Task: estimate the PBEsol+SOC result for ordered Ti$_2$Mo$_{0.5}$W$_{0.5}$Cr$_3$ (I4/mmm, #139) (remark: doubtful: it includes the strain energy of another functional's geometry).
Answer: energy of mixing from Ti2WCr3 and Ti2MoCr3 in the P4/mmm structure -11.92 meV/atom